Calculated properties

## NbOI$_{2}$-type HfOI$_{2}$ monolayer, after relaxation of an initially polar structure
DFT (LDA) results
remark: not checked against measurements; it has no polar well
periodicity along the metal-oxygen chain axis: 3.935 Å
lattice parameter along the halide-bridged direction: 8.002 Å
separation of the two outermost atomic planes: 4.12 Å
metal dimerization, long minus short metal-metal distance across the halogen bridges: 0.003 Å